Simulation summary

reaction Sc(MeCp)3* → Sc(MeCp)2* + (MeCp)* on Al/Sc-terminated Al3Sc(111) precovered with 3.4 C2H5 per nm², cell cross-section 2.03 nm^2
functional: r²SCAN+rVV10//rev-vdW-DF2
remark: the same calculation in rev-vdW-DF2 missed its lab check on clean surfaces' barriers; the barrier may be too high, as the path starts above the reactants' lowest state; only an estimate, as no saddle converged
energy of the transition state relative to the gas-phase reactant: 0.66 eV

the reaction Rh(acac)3* → Rh(acac)2* + acac* on Rh(211) precovered with 5.6 O per nm², 1.78 nm² cell, acac: acetylacetonate
functional: optB88-vdW//rev-vdW-DF2
remark: the same calculation in rev-vdW-DF2 missed its lab check on clean surfaces' barriers; any barrier to entering the layer is left out; DFT didn't follow the whole path
energy of the transition state relative to the gas-phase reactant: -0.78 eV

reaction Ti(CH3)2Cp2* → Ti(cyclo[CCHCHCHCH])(CH3)2(Cp)* + H* on Si-terminated C54-TiSi2(111) precovered with 8.8 Si per nm², cell cross-section 1.82 nm^2
functional: rev-vdW-DF2
remark: this method missed its lab check on clean surfaces' barriers; the search may have missed a lower arrangement of the layer
energy of the transition state relative to the gas-phase reactant: 0.16 eV

bond scission in SiH3CH3* to give CH3* and SiH3* on Si-terminated TaSi2(10-12) with a pre-existing Ta adlayer of 17.7 atoms per nm², cell cross-section 1.53 nm^2
functional: rev-vdW-DF2
remark: this method missed its lab check on clean surfaces' barriers; the layer has a lower arrangement that the search missed; the barrier may be too high, as the path starts above the reactants' lowest state
energy of the transition state relative to the gas-phase reactant: -2.11 eV